| formula | system | method | remark | result |
|---|---|---|---|---|
| Ni_Si in PtSi(011) (Si termination, depth 5.1 Å) | b < a < c setting | r2SCAN+rVV10 on rescaled rev-vdW-DF2 geometries | the same calculation in rev-vdW-DF2 missed its lab check on pure metals | substitution energy E_sub (Ni from FM bulk Ni, Si to bulk Si) 1.01 eV |
| ZrSi2(021) slab with one Ru atom substituted at the Zr site 1.1 Å below its Si-terminated surface | axes c < a < b | RPBE on rescaled rev-vdW-DF2 geometries | the same calculation in rev-vdW-DF2 missed its lab check on pure metals | E_sub (Ru replacing Zr, solid Ru and Zr as references) 1.13 eV; energy of the impurity at this site relative to the same kind of site 4.6 Å deep (negative means more stable here) -1.37 eV |